{"compound": "CdCs2GeO4", "space_group": "I-4", "method": "HSE06", "calculated smallest valence-to-conduction band gap at the same k-point [eV]": 4.235}
{"compound": "Ga3Ni4Mg", "space_group": "R-3m", "method": "SCAN+rVV10", "calculated E_g [eV]": 0.00}
{"compound": "Mo6SnGa", "space_group": "P4/mmm", "method": "r2SCAN", "theoretical density [g/cc]": 9.944, "mean NN distance [Å]": 2.732, "unit cell dimension a [Å]": 4.350, "length of lattice vector c [Å]": 6.744, "average Ga-site bond length (8 nearest neighbors) [Å]": 2.712}
{"compound": "TiSc2Sr3O9", "space_group": "P-3m1", "method": "PBEsol", "cell volume per atom [Å^3/atom]": 13.0}